Calculated properties

## magnesium iron tin oxide (MgFeSn2O6) (R3, rhombohedral)
r2SCAN+rVV10 results
remark: doubtful: it includes the strain energy of another functional's geometry
heat of formation: -1.98 eV/atom

## V2CSb (P63/mmc, hexagonal), (0001) biaxial strain, ε_∥ = +4.5%, ε_⊥ = 0
LDA results
calculated band gap E_g: 0.00 eV

## CAsF5N2OSe2 (P21/c, monoclinic)
r2SCAN+rVV10 results
calculated band gap E_g: 2.37 eV

## zirconium tungsten titanium carbide (Zr2W3TiC6) (P4mm, tetragonal)
LDA results
density of electronic states g(E) within roughly 0.4 eV on either side of the Fermi level: 0.388 states/eV per atom

## iron aluminum silicide (Fe2Al2Si) (P-3m1, trigonal)
HSE06 results
calculated band gap E_g: 0.00 eV

## RuF2I2 (Cmmm)
r2SCAN+rVV10 results
remark: not the ground state; doubtful: it relaxed to a cell whose proportions differ from the given one's by over 8%
heat of formation: -1.22 eV/atom

## Fe3Si (Fm-3m), -4.5% uniaxial strain along [111]
HSE06 results
magnetization M: 2.00 μB/atom
observed: unstrained Fe3Si (D0_3, Fm-3m): saturation moment per atom = 1.15 μB (polycrystal, 300 K, MPMS magnetometry)

## intermetallic Pd2PtCu5 (Cmmm, orthorhombic)
BEEF-vdW results
density of electronic states g(E) within roughly 0.2 eV on either side of the Fermi level: 0.460 states/eV per atom

## cobalt iron bismuth oxide (CoFeBi2O8) (Cmmm, orthorhombic)
r²SCAN results
maximum first-shell bond length around bismuth: 2.155 angstrom

## Pd4PtSe (C2/m)
TM results
remark: doubtful: it includes the strain energy of another functional's geometry
heat of formation: -0.07 eV/atom

## titanium niobium nitride (TiNbN) (P4/nmm, tetragonal)
r²SCAN results
ρ_calc: 6.711 g/cm³
mean nearest-neighbour distance: 2.109 angstrom
cell parameter a: 2.944 angstrom
cell length c: 8.835 angstrom
mean distance d_avg of the 5 nearest atoms from the Ti site: 2.088 angstrom

## C6H6IP (P21/m, monoclinic)
HISS results
average electron effective mass: 1.26 m₀